Simulation summary

## chromium monoboride, thin film exposing the (001) face, about 7 Å thick, with V for the outermost Cr
PBEsol results
electronic density of states near the Fermi level (within about 0.2 eV): 0.797 states/eV per atom

## MoAlB MAB phase (Cmcm)
r2SCAN results
electronic density of states near the Fermi level (within about 0.2 eV): 0.208 states/eV per atom

## W$_2$Mo$_5$, thin film exposing the (0001) face, about 13 Å thick ({111} on the underlying cubic axes), with Nb for the outermost Mo
PBEsol results
electronic density of states near the Fermi level (within about 0.2 eV): 0.861 states/eV per atom

## manganese aluminum(110) slab (#123), 3.9 Å film
PBEsol results
remark: doubtful
electronic density of states near the Fermi level (within about 0.2 eV): 0.842 states/eV per atom
spin polarization ratio near the Fermi energy: 0.65 %